Computed values

crystal; space group; system; functional; nearest-neighbour distance dNN of C (neighbour: Zn), charge 0 [Å]; distance of the C atom from the lattice site, charge 0 [Å]; nearest-neighbour distance dNN of C (neighbour: Zn), charge -1 [Å]; distance of the C atom from the lattice site, charge -1 [Å]; nearest-neighbour distance dNN of C (neighbour: Zn), charge -2 [Å]; distance of the C atom from the lattice site, charge -2 [Å]
cubic Zn4SeS3; P-43m, cubic; C_{S} center, an ordered alloy; HSE06; 2.11; 0.01; 2.01; 0.01; 1.94; 0.00